When tetragonal Sc4AsTe2Se (I4/mmm, No. 139) is calculated with MACE-MPA-0 (machine-learned potential), the formation energy is -1.29 eV/atom.
When orthorhombic TaMoN2 (Pmma, No. 51) is calculated with PBEsol, the formation energy is -0.82 eV/atom.
When tetragonal Hf2AuAl (I4/mmm, No. 139) is calculated with PET-MAD-S 1.6 (machine-learned potential), the formation energy is -0.44 eV/atom.
We ran PET-OMat-S (machine-learned potential) on cubic PuGa (Pm-3m, No. 221) and found that its formation energy is -0.37 eV/atom.
We ran HSE06 on tetragonal Au5NiSb (P4/mmm, No. 123) and found that its formation energy is 0.13 eV/atom.
When MnAgTl2Te4 (I-42m) is calculated with r2SCAN, the formation energy is -0.25 eV/atom.
We ran PBEsol on trigonal Sc2C (P-3m1, No. 164) and found that its formation energy is -0.46 eV/atom.
When LiGa3 (Pm-3m) is calculated with HSE06, the formation energy is -0.18 eV/atom.
When tetragonal PbGeTe6 (P4/mmm, No. 123) is calculated with r2SCAN, the formation energy is -0.03 eV/atom.
We ran HSE06 on orthorhombic Cd7HgSeTe7 (Pmm2, No. 25) and found that its formation energy is -0.56 eV/atom.
We ran r²SCAN+rVV10 on hexagonal Zr3S (P6322, No. 182) and found that its formation energy is -0.91 eV/atom.
We ran PBEsol on Cu2HgGeSe3Te (Cm) and found that its formation energy is -0.20 eV/atom.
When LuCo3CuC (P6/mmm) is calculated with r2SCAN, the formation energy is -0.14 eV/atom.
When tetragonal Hf2NbSb (P4/mmm, No. 123) is calculated with PET-OMat-S (machine-learned potential), the formation energy is -0.32 eV/atom.
When orthorhombic NbWMo2Se8 (Imm2, No. 44) is calculated with vdW-DF-cx (remark: doubtful: it includes the strain energy of another functional's geometry), the formation energy is -0.67 eV/atom.
When hexagonal CuAg6Sb2 (P-62m, No. 189) is calculated with PBEsol, the formation energy is 0.16 eV/atom.
When SrAg2Sn2 (P4/nmm) is calculated with r²SCAN+rVV10+SOC, the formation energy is -0.37 eV/atom.
When tetragonal Ta5Au3 (P4/mmm, No. 123) is calculated with HSE06, the formation energy is -0.08 eV/atom.
When Nb4AlSn (I422) is calculated with LDA, the formation energy is -0.05 eV/atom.
We ran r2SCAN on trigonal RaSr2Cd6As6 (P-31m, No. 162) and found that its formation energy is -0.76 eV/atom.
When cubic InCo4NiSe8 (F-43m, No. 216) is calculated with vdW-DF2, the formation energy is -0.28 eV/atom.
When hexagonal HfMoS2Te2 (P-6m2, No. 187) is calculated with RPA@r²SCAN (remark: doubtful: it includes the strain energy of another functional's geometry), the formation energy is -0.97 eV/atom.
When orthorhombic Fe8Co3Pt2Ni3 (Amm2, No. 38) is calculated with SevenNet-0 (machine-learned potential), the formation energy is -0.08 eV/atom.
We ran PET-OMat-S (machine-learned potential) on MgLaPd (P-62m) and found that its formation energy is -0.66 eV/atom.
When rhombohedral CaTiBr6 (R-3, No. 148) is calculated with r2SCAN, the formation energy is -1.79 eV/atom.
When orthorhombic LaMoAl4 (Pmma, No. 51) is calculated with PET-OMat-S (machine-learned potential), the formation energy is -0.27 eV/atom.
We ran SevenNet-0 (machine-learned potential) on trigonal InAl5SbAs5 (P3m1, No. 156) and found that its formation energy is -0.38 eV/atom.
When BaZnS2O8 (P-3) is calculated with LDA (remark: doubtful: it includes the strain energy of another functional's geometry), the formation energy is -2.17 eV/atom.
When W2Ru5Co (Amm2) is calculated with MACE-MPA-0 (machine-learned potential), the formation energy is -0.06 eV/atom.
We ran LDA on monoclinic ZnHgTe2 (P21/m, No. 11) (remark: doubtful: it includes the strain energy of another functional's geometry) and found that its formation energy is -0.12 eV/atom.
When orthorhombic Ag3GeS4 (Pmn21, No. 31) is calculated with LDA (remark: doubtful: it includes the strain energy of another functional's geometry), the formation energy is -0.21 eV/atom.
We ran PET-OMat-S (machine-learned potential) on rhombohedral Cd3HgZn4Te8 (R3m, No. 160) and found that its formation energy is -0.41 eV/atom.